{"formula": "cobalt digermanide", "sg": "P42/mnm", "case": "(001) in-plane biaxial strain of +3%", "xc": "PET-OMat-S (machine-learned potential)", "strain-induced change in total energy [meV per atom]": 17.70, "direction-averaged in-plane stress σip (positive for tension) [GPa]": 5.212}
{"formula": "tetragonal strontium tungstate", "case": "+1.5% [001]/[100] shear strain", "xc": "PET-OMat-S (machine-learned potential)", "strain-induced change in total energy [meV per atom]": 0.287, "shear stress [GPa]": 0.397}
{"formula": "LuZnPO", "sg": "R-3m", "case": "under uniaxial strain of -1.2% in the [0001] direction", "xc": "GGA-PBEsol", "strain-induced change in total energy [meV per atom]": 1.312, "uniaxial tensile stress (negative in compression) [GPa]": -2.151}
{"formula": "cesium platinum oxide (Cs4PtO4)", "sg": "C2/m", "case": "(001) in-plane biaxial strain of -3%", "xc": "SevenNet-0 (machine-learned potential)", "strain-induced change in total energy [meV per atom]": 8.339, "direction-averaged in-plane stress σip (positive for tension) [GPa]": -1.789}